Computed values

β-Ga2O3 (C2/m), Ti_Ga-Li_Ga complex, charge +2, spin 3/2, on the Ga site with 4 O at a mean 1.84 Å and the Ga site with 6 O at a mean 2.00 Å, about Cs symmetry, nucleus: Ga with 6 O at 1.93 to 2.05 Å, 2.03 Å from the atom with the most spin, mean of 2 alike
functional: DD-PBE0 on HSE06 geometries
remark: the ground state is unsure
quadrupole coupling eQVzz/h of ⁶⁹Ga: 13.2 MHz
net spin on the atom (in its Voronoi cell): -0.007 electrons

alpha-GaN, point defect Ru_Ga, charge 0, spin 1/2, about Cs symmetry, nucleus: Ga with 4 N at 1.94 to 1.96 Å, 3.11 Å from the atom with the most spin, mean of 2 alike
functional: DD-PBE0 on HSE06 geometries
quadrupole coupling eQVzz/h of ⁶⁹Ga: -4.38 MHz
net spin on the atom (in its Voronoi cell): 0.001 electrons